{"compound": "interface of KTaO₃ with NaNb₀.₅Ta₀.₅O₃, pseudomorphic on KTa₀.₂₅Nb₀.₇₅O₃(001)", "method": "a dielectric-dependent hybrid+SOC", "VBO (KTaO3 − NaNb0.5Ta0.5O3) [eV]": -0.145, "theoretical E_g(KTaO₃) [eV]": 3.768, "theoretical E_g(NaNb0.5Ta0.5O3) [eV]": 3.544}
{"compound": "Hg0.1875Cd0.8125Se/InAs0.75Sb0.25 on GaSb(110)", "method": "HSE06+SOC", "VBO (Hg₀.₁₈₇₅Cd₀.₈₁₂₅Se − InAs₀.₇₅Sb₀.₂₅) [eV]": -0.913, "theoretical E_g(Hg₀.₁₈₇₅Cd₀.₈₁₂₅Se) [eV]": 1.038, "theoretical E_g(InAs₀.₇₅Sb₀.₂₅) [eV]": 0.081}
{"compound": "interface of Pb₀.₅Ba₀.₅HfO₃ with SrHfO₃, pseudomorphic on BaSnO₃(001)", "method": "a dielectric-dependent hybrid+SOC", "VBO (Pb0.5Ba0.5HfO3 − SrHfO3) [eV]": 0.815, "theoretical E_g(Pb0.5Ba0.5HfO3) [eV]": 4.457, "theoretical E_g(SrHfO₃) [eV]": 6.383}
{"compound": "interface of AlSb with Hg₀.₃₁₂₅Zn₀.₆₈₇₅Se₀.₁₂₅Te₀.₈₇₅, pseudomorphic on InAs(110)", "method": "HSE06+SOC", "VBO (AlSb − Hg₀.₃₁₂₅Zn₀.₆₈₇₅Se₀.₁₂₅Te₀.₈₇₅) [eV]": 0.219, "theoretical E_g(AlSb) [eV]": 1.362, "theoretical E_g(Hg₀.₃₁₂₅Zn₀.₆₈₇₅Se₀.₁₂₅Te₀.₈₇₅) [eV]": 1.022}
{"compound": "interface of Al₀.₃₁₂₅In₀.₆₈₇₅P with ZnSe₀.₈₇₅S₀.₁₂₅, pseudomorphic on GaAs(110)", "method": "HSE06+SOC", "VBO (Al0.3125In0.6875P − ZnSe0.875S0.125) [eV]": 0.479, "theoretical E_g(Al0.3125In0.6875P) [eV]": 2.006, "theoretical E_g(ZnSe0.875S0.125) [eV]": 2.336}
{"compound": "AlN/In0.0625Al0.8125Ga0.125N on AlN(10−10)", "method": "HSE06+SOC", "remark": "this method failed a lab check: barrier for holes", "VBO (AlN − In₀.₀₆₂₅Al₀.₈₁₂₅Ga₀.₁₂₅N) [eV]": -0.275}
{"compound": "interface of Mg₀.₈₁₂₅Hg₀.₁₈₇₅S with GaAs, pseudomorphic on GaAs(110)", "method": "HSE06+SOC", "VBO (Mg0.8125Hg0.1875S − GaAs) [eV]": -1.916, "theoretical E_g(Mg0.8125Hg0.1875S) [eV]": 3.206, "theoretical E_g(GaAs) [eV]": 1.304}
{"compound": "interface of Ga0.5Al0.5N with GaN, pseudomorphic on Ga0.5Al0.5N(0001)", "method": "HSE06+SOC", "remark": "this method failed a lab check: barrier for holes", "VBO (Ga0.5Al0.5N − GaN) [eV]": -0.433}
{"compound": "CaZrO3/BaTiO3 on CaZrO3(001)", "method": "a dielectric-dependent hybrid+SOC", "VBO (CaZrO₃ − BaTiO₃) [eV]": -0.822, "theoretical E_g(CaZrO₃) [eV]": 6.155, "theoretical E_g(BaTiO₃) [eV]": 3.166}
{"compound": "interface of β-Ga1.25Al0.75O3 with β-In0.25Al0.75GaO3, pseudomorphic on β-Ga1.25Al0.75O3(010)", "method": "a dielectric-dependent hybrid+SOC", "remark": "this method failed a lab check: barrier for holes", "VBO (β-Ga1.25Al0.75O3 − β-In0.25Al0.75GaO3) [eV]": -0.035}
{"compound": "interface of Ga0.4375Al0.5625N with Ga0.5625Al0.4375N, pseudomorphic on Ga0.5625Al0.4375N(0001)", "method": "HSE06+SOC", "remark": "this method failed a lab check: barrier for holes", "VBO (Ga0.4375Al0.5625N − Ga0.5625Al0.4375N) [eV]": -0.068}
{"compound": "CdS0.4375Se0.4375Te0.125/InAs on GaSb(110)", "method": "HSE06+SOC", "VBO (CdS₀.₄₃₇₅Se₀.₄₃₇₅Te₀.₁₂₅ − InAs) [eV]": -0.767, "theoretical E_g(CdS₀.₄₃₇₅Se₀.₄₃₇₅Te₀.₁₂₅) [eV]": 1.373, "theoretical E_g(InAs) [eV]": 0.253}
{"compound": "interface of Al₀.₉₃₇₅In₀.₀₆₂₅N with Ga₀.₇₅Al₀.₂₅N, pseudomorphic on GaN(0001)", "method": "HSE06+SOC", "remark": "this method failed a lab check: barrier for holes", "VBO (Al0.9375In0.0625N − Ga0.75Al0.25N) [eV]": -0.324}
{"compound": "Zn0.1875Cd0.8125Se/AlP0.25Sb0.75 on GaSb(110)", "method": "HSE06+SOC", "VBO (Zn₀.₁₈₇₅Cd₀.₈₁₂₅Se − AlP₀.₂₅Sb₀.₇₅) [eV]": -1.105, "theoretical E_g(Zn₀.₁₈₇₅Cd₀.₈₁₂₅Se) [eV]": 1.403, "theoretical E_g(AlP₀.₂₅Sb₀.₇₅) [eV]": 1.313}
{"compound": "interface of SrHfO3 with Ca0.5Ba0.5SnO3, pseudomorphic on Ca0.5Ba0.5SnO3(001)", "method": "a dielectric-dependent hybrid+SOC", "VBO (SrHfO3 − Ca0.5Ba0.5SnO3) [eV]": 0.248, "theoretical E_g(SrHfO₃) [eV]": 6.383, "theoretical E_g(Ca0.5Ba0.5SnO3) [eV]": 4.005}
{"compound": "β-AlIn0.25Ga0.75O3/β-Al0.25Ga1.75O3 on β-Al0.25Ga1.75O3(001)", "method": "a dielectric-dependent hybrid+SOC", "remark": "this method failed a lab check: barrier for holes", "VBO (β-AlIn₀.₂₅Ga₀.₇₅O₃ − β-Al₀.₂₅Ga₁.₇₅O₃) [eV]": -0.143}